| Crystal | Symmetry | Method | Result |
|---|---|---|---|
| Nb2RhSi2 | C2/m | r²SCAN | elastic constant C46 0.6 GPa |
| PuBr3Cl | Imma | r2SCAN+rVV10 | maximum spin moment within an atomic sphere 4.06 μB; E(best non-AM order) − E(best AM order) -2.3 meV per magnetic atom |
| PbMnPuO6 | P-31c | r²SCAN | convex hull distance ΔE_hull 92 meV atom⁻¹; cohesive energy (E_coh) 5.03 eV/atom; D_calc 7.78 g/cm^3; E_form (SOC) -2.124 eV/atom |
| zinc titanium oxide (Zn3Ti2O7) | Cmc21 | r²SCAN | conduction-band effective mass along c 1.4 mₑ; electron effective mass along b 1.8 mₑ; electron m* (∥ a) 37 mₑ |
| intermetallic LaAu3Ga7 | R-3c | r²SCAN | reflectance (λ = 450 nm) 64 %; reflectance (λ = 550 nm) 65 %; reflectance (λ = 633 nm) 66 %; reflectance (λ = 650 nm) 67 % |
| C14H14Cl2N2OZn | P-1 | r2SCAN+rVV10 | absolute value of eQV_zz/h at the oxygen nucleus 10.1 MHz; frequency of the uppermost O NQR line 2.87 MHz |
| intermetallic Zr5In3 | Cmmm | r²SCAN | occupation n_4d per Zr atom 3.1; band center ε_4d − EF of occupied Zr states -1.46 eV; occupation n_5s per In atom 1.1; band center ε_5s − EF of occupied In states -6.14 eV; occupation n_5p per In atom 2.3; band center ε_5p − EF of occupied In states -2.55 eV |
| sodium calcium hafnium selenide (Na2CaHfSe4) | P2/m | r²SCAN | electric field gradient Vzz at Ca 0.91 ×10²¹ V/m²; electric field gradient asymmetry η at the calcium nucleus 0.74; absolute value of eQV_zz/h at the calcium nucleus 0.897 MHz; frequency of the uppermost Ca NQR line 0.181 MHz; electric field gradient Vzz at Hf -15.7 ×10²¹ V/m²; electric field gradient asymmetry η at the hafnium nucleus 0.16 |
| intermetallic Nb5Sn | Cmmm | r²SCAN | wavelength of the dip in reflectivity 480 nm; dip reflectance 51 % |
| chromium tin molybdenum oxide (CrSnMoO6) | P42nm | r2SCAN+U | hole eff. mass (ab plane) 3.7 mₑ; effective hole mass along the crystallographic c axis 2.3 mₑ |
| CaInSe2 | P4/mmm | r2SCAN+rVV10 | occupation n_5s per In atom 1.4; band center ε_5s − EF of occupied In states -4.76 eV; occupation n_5p per In atom 1.5; occupation n_4p per Se atom 4.9; band center ε_4p − EF of occupied Se states -3.39 eV |
| intermetallic NiBi4 | P4/nbm | r2SCAN+rVV10 | absolute value of eQV_zz/h at the bismuth nucleus 135 MHz; frequency of the uppermost Bi NQR line 20.9 MHz |
| Ca2PdPt4Ge3 | P-4m2 | r²SCAN | imaginary dielectric function ε2 (interband only) at 3 eV 8.7; imaginary dielectric function ε2 (interband only) at 5 eV 6.9 |
| intermetallic Cu3Zn | I4/mmm | r²SCAN | imaginary dielectric function ε2 (interband only) at 3 eV 6.0; imaginary dielectric function ε2 (interband only) at 5 eV 6.0 |
| intermetallic Ca2Pd4Zn3 | Cmce | r²SCAN | C_abs/V of a small sphere in water (400–700 nm) 24 μm²/μm³; C_abs/V of a small sphere in water (700–1350 nm) 4.8 μm²/μm³ |
| lanthanum yttrium germanide (La3YGe2) | Immm | r²SCAN | maximum spin moment within an atomic sphere 0.20 μB |
| copper gallium germanide (Cu3GaGe) | Pmmn | r²SCAN | electric field gradient Vzz at Ga -6.97 ×10²¹ V/m²; electric field gradient asymmetry η at the gallium nucleus 1; absolute value of eQV_zz/h at the gallium nucleus 28.8 MHz; frequency of the uppermost Ga NQR line 16.6 MHz; electric field gradient Vzz at Ge -9.34 ×10²¹ V/m²; electric field gradient asymmetry η at the germanium nucleus 0.27 |
| C15H15NSe2 | P-1 | r2SCAN+rVV10 | convex hull distance ΔE_hull 176 meV atom⁻¹; cohesive energy (E_coh) 4.87 eV/atom; D_calc 1.88 g/cm^3 |
| K2(O2)Cl2 | P-3m1 | r2SCAN+rVV10 | magnetic moment at the O site 0.57 μB |
| Hf4SiTe5 | C2/m | r2SCAN+rVV10 | mean Bader effective charge QB of Hf 1.68 e; mean Bader effective charge QB of Si -1.94 e; mean Bader effective charge QB of Te -0.96 e |
| eta-Cu2In | P63/mmc | r²SCAN | mean Cu Bader volume 13.7 Å^3; mean In Bader volume 17.2 Å^3 |
| C13H13F3O2 | P-1 | r2SCAN+rVV10 | bulk modulus B 12 GPa |
| Cs3MnH6 | Fm-3m | r2SCAN + spin-orbit coupling | spin magnetization 0.23 T |
| intermetallic Ca2Au3ZnAl4 | P-4m2 | r²SCAN | imaginary dielectric function ε2 (interband only) at 0.5 eV 71; imaginary dielectric function ε2 (interband only) at 0.75 eV 47; imaginary dielectric function ε2 (interband only) at 1 eV 28; imaginary dielectric function ε2 (interband only) at 1.25 eV 20; imaginary dielectric function ε2 (interband only) at 1.5 eV 15; imaginary dielectric function ε2 (interband only) at 2 eV 13 |